## Fr<sub>2</sub>Te<sub>5</sub> (C2/m, #12)
r2SCAN+rVV10 results
DOS effective mass m<sub>d</sub>* of the conduction band: 1.1 m_e
N<sub>c</sub> at room temperature: 2.9e+19 per cm³
CB1–CB2 separation: 0.74 eV
m<sub>h</sub>*: 0.48 m_e
m*<sub>DOS</sub>,h: 0.54 m_e
N<sub>V</sub> (300 K): 1e+19 per cm³